## BAl₂N₂As (space group P3m1)
PBEsol results
elastic constant C13: 69.28 GPa
elastic constant C33: 339.0 GPa
elastic constant C44: 80.50 GPa
Poisson's ratio (Hill average): 0.234
longitudinal speed of sound in a polycrystal: 8.864 km/s
transverse speed of sound in a polycrystal: 5.222 km/s

## hcp Al (space group P63/mmc)
LDA results
elastic constant C13: 58.49 GPa
elastic constant C33: 126.8 GPa
elastic constant C44: 15.91 GPa
Poisson's ratio (Hill average): 0.362
longitudinal speed of sound in a polycrystal: 6.482 km/s
transverse speed of sound in a polycrystal: 3.018 km/s
measured: Al (Fm-3m): longitudinal speed of sound = 6.4 km/s (isotropic material), transverse speed of sound = 3.1 km/s (torsion wave in bar); Al (phase not stated): Poisson's ratio = 0.34 (polycrystal, 73 K, annealed)

## CaBeNH (space group P3m1)
r2SCAN results
elastic constant C13: 49.44 GPa
elastic constant C33: 99.50 GPa
elastic constant C44: 84.16 GPa
Poisson's ratio (Hill average): 0.271
longitudinal speed of sound in a polycrystal: 7.652 km/s
transverse speed of sound in a polycrystal: 4.287 km/s

## ordered ZnSe₀.₂Te₀.₈ (space group I4̄)
PBEsol results
elastic constant C13: 42.45 GPa
elastic constant C33: 74.41 GPa
elastic constant C44: 33.64 GPa
Poisson's ratio (Hill average): 0.297
longitudinal speed of sound in a polycrystal: 3.900 km/s
transverse speed of sound in a polycrystal: 2.096 km/s

## K₂CdSnBr₆ (space group R3)
r2SCAN results
elastic constant C13: 19.32 GPa
elastic constant C33: 24.74 GPa
elastic constant C44: 8.39 GPa
Poisson's ratio (Hill average): 0.368
longitudinal speed of sound in a polycrystal: 2.959 km/s
transverse speed of sound in a polycrystal: 1.353 km/s

## Mn2Ni3Ge (space group P63/mmc)
PBEsol results
elastic constant C13: 109.8 GPa
elastic constant C33: 339.0 GPa
elastic constant C44: 54.72 GPa
largest spin moment on one atom: 3.601 μB
Poisson's ratio (Hill average): 0.300
longitudinal speed of sound in a polycrystal: 5.745 km/s

## HfMnPd₆ (space group P4/mmm)
LDA results
elastic constant C13: 177.5 GPa
elastic constant C33: 276.6 GPa
elastic constant C44: 119.6 GPa
largest spin moment on one atom: 3.788 μB
magnetocrystalline anisotropy (positive for an easy axis): -0.007 meV/atom
magnetocrystalline anisotropy per volume (positive for an easy axis): -0.074 MJ/m³

## LaTlSe₂ (space group R3̄m)
PBEsol results
elastic constant C13: 29.77 GPa
elastic constant C33: 58.52 GPa
elastic constant C44: 26.40 GPa
Poisson's ratio (Hill average): 0.279
longitudinal speed of sound in a polycrystal: 3.183 km/s
transverse speed of sound in a polycrystal: 1.762 km/s